| Crystal | Method | Remark | 200 °C forward rate constant, log10(k/s⁻¹) | 300 °C forward rate constant, log10(k/s⁻¹) | 400 °C forward rate constant, log10(k/s⁻¹) | Base-10 logarithm of the per-site reverse rate constant in s⁻¹ at 300 °C and unit coverages |
|---|---|---|---|---|---|---|
| *CHCHCCHCH → *CHCHCCHC + *H over Rh(100) | harmonic transition-state theory on rev-vdW-DF2 | this method missed its lab check on barriers | 3.8 | 5.5 | 6.7 | 7.4 |